Formula	Symmetry	System	Functional	Remark	Result
Ba1 Fe1 Lu1 O6 Sr1	F-43m	-	PBEsol+U	-	net magnetic moment 0.30 μB per atom
lanthanum nickel gallium oxide La2NiGaO6	C2/m	spins alternating (001) planes	GAM	doubtful: it includes the strain energy of another functional's geometry	energy relative to the ferromagnetic start -0.14 meV per Ni atom